Computed values

Formula; Space group; Functional; Result
CuZnP2O7; P-1, triclinic; HSE06; sizes of the largest moments within atomic spheres (Cu) 0.79 μB
CsRb2OsBr8; P-1; r²SCAN+rVV10; formation energy -1.09 eV per atom
ordered Ta0.625Nb0.375; P4/mmm, tetragonal; r2SCAN; "interband ε2 (0.5 eV) 14; interband ε2 (0.75 eV) 6.7; interband ε2 (1 eV) 6.9; interband ε2 (1.25 eV) 8.3; interband ε2 (1.5 eV) 8.4; interband ε2 (2 eV) 8.4"
ZrVAl; P4mm; r2SCAN; "interband ε2 (3 eV) 20; interband ε2 (5 eV) 8.1"
K2LiSbI6; R3; r²SCAN+rVV10; volume 39.6 Å³ per atom
yttrium silver tin sulfide YAgSnS3; Pnma, orthorhombic; HSE06; "calculated least direct gap 2.31 eV; calculated band gap with spin-orbit coupling 2.26 eV; calculated least direct gap with spin-orbit coupling 2.28 eV"
lithium calcium tin nitride Li4Ca3Sn2N6; C2/m, monoclinic; r2SCAN; "field gradient Vzz (Li) 0.29 ×10²¹ V/m²; field gradient's asymmetry (Li) 0.26; quadrupole coupling size (Li) 0.281 MHz; highest NQR line (Li) 0.142 MHz; field gradient Vzz (Sn) 18.4 ×10²¹ V/m²; field gradient's asymmetry (Sn) 0.78"
intermetallic NiPt5; P-62m, hexagonal; r2SCAN; "mean Bader basin volume (Ni) 10.2 Å³; mean Bader basin volume (Pt) 15.7 Å³"
LaCuAsF; P4/nmm, tetragonal; r2SCAN; "colour CIELAB (L*) 71; colour CIELAB (a*) 0.00; colour CIELAB (b*) -6; colour CIELAB (C*) 6"
Hf2FeNiIr2Al2; P-4m2, tetragonal; r2SCAN; calculated band gap with spin-orbit coupling 0.00 eV
intermetallic Y2Ga3Al2; Cmcm, orthorhombic; r2SCAN; "mean Bader basin volume (Y) 16.9 Å³; mean Bader basin volume (Ga) 26.0 Å³; mean Bader basin volume (Al) 14.2 Å³"
Pu4Sb2AsN2; C2/m, monoclinic; r2SCAN; "electrons per atom (filled shells, Pu 6d) 2.0; band centre from the Fermi level (filled shells, Pu 6d) -3.30 eV; electrons per atom (filled shells, Pu 5f) 5.2; band centre from the Fermi level (filled shells, Pu 5f) -1.14 eV; electrons per atom (filled shells, Sb 5s) 1.4; band centre from the Fermi level (filled shells, Sb 5s) -8.70 eV"